Calculated properties

a GaTiTaO<sub>6</sub>(113) slab (Pna2<sub>1</sub>) was studied in r2SCAN, where its specific surface energy equals 1.3 J m⁻².
Within PBEsol, a BaZn<sub>2</sub>Sb<sub>2</sub>(102) slab (Pnma) is found to have a specific surface energy of 0.5 J m⁻².
a Cd<sub>3</sub>ZnSe<sub>4</sub>(310) slab (P-43m) was studied in r2SCAN (remark: perhaps lowered by a distortion), where its specific surface energy equals 0.5 J m⁻².
Within r2SCAN, the (100) surface of Ba2Ta5O9 (P4/mmm) is found to have a specific surface energy of 1.4 J m⁻².
a Mg<sub>3</sub>CdSe<sub>4</sub>(110) slab (Pmn2<sub>1</sub>) was studied in r²SCAN+rVV10, where its specific surface energy equals 0.6 J m⁻².
a manganese distannide(101) slab (I4/mcm) was studied in r2SCAN, where its specific surface energy equals 0.7 J m⁻².
a Nb<sub>5</sub>Te<sub>4</sub>(110) slab (I4/m) was studied in r2SCAN, where its specific surface energy equals 0.3 J m⁻².
Within r2SCAN, the (210) surface of Ba6CeO8 (Fm-3m) is found to have a specific surface energy of 0.7 J m⁻².
a Ni<sub>7</sub>Ge(331) slab (Fm-3m) was studied in r2SCAN, where its specific surface energy equals 2.2 J m⁻².
a zirconium digermanide(021) slab (Cmcm) was studied in PBEsol, where its specific surface energy equals 1.3 J m⁻².
Within r2SCAN, the (001) surface of SrNi2P2 (Immm) (no spin) is found to have a specific surface energy of 0.9 J m⁻².
Within r²SCAN+rVV10, a PdInSn<sub>2</sub>(211) slab (P4/mmm) is found to have a specific surface energy of 0.1 J m⁻².
a Ba<sub>2</sub>ThSe<sub>4</sub>(101) slab (Pbam) was studied in r²SCAN+rVV10, where its specific surface energy equals 0.7 J m⁻².
a Ti<sub>2</sub>Sn(21-30) slab (P6<sub>3</sub>/mmc) was studied in r²SCAN+rVV10, where its specific surface energy equals 1.8 J m⁻².
a Cu<sub>2</sub>SiSe<sub>3</sub>(01-11) slab (P3<sub>1</sub>) was studied in r²SCAN+D4 (remark: may be polar), where its specific surface energy equals 0.6 J m⁻².
Within r2SCAN, a CaAg<sub>2</sub>(011) slab (Imma) is found to have a specific surface energy of 0.7 J m⁻².
The (11-22) surface of ThMn6Ga2Sn4 (P6/mmm) was studied in r2SCAN, where its specific surface energy equals 1.1 J m⁻².
a Ta<sub>4</sub>NbB<sub>6</sub>(151) slab (Cmmm) was studied in r2SCAN, where its specific surface energy equals 3.2 J m⁻².
The (01-15) surface of Zr5In2C3 (R-3m) was studied in r2SCAN, where its specific surface energy equals 1.9 J m⁻².
a silver indium sulfide(100) slab (Pna2<sub>1</sub>) was studied in r²SCAN+rVV10, where its specific surface energy equals 0.6 J m⁻².
a Ni<sub>2</sub>NbGa(10-12) slab (P6<sub>3</sub>/mmc) was studied in r2SCAN, where its specific surface energy equals 2.4 J m⁻².
The (010) surface of RbTbZnTe3 (Cmcm) was studied in r²SCAN+rVV10, where its specific surface energy equals 0.3 J m⁻².
Within r2SCAN, a Pt<sub>8</sub>Zn(411) slab (I4/mmm) is found to have a specific surface energy of 1.8 J m⁻².
a tetragonal rutile tin dioxide(110) slab was studied in r2SCAN, where its specific surface energy equals 1.4 J m⁻².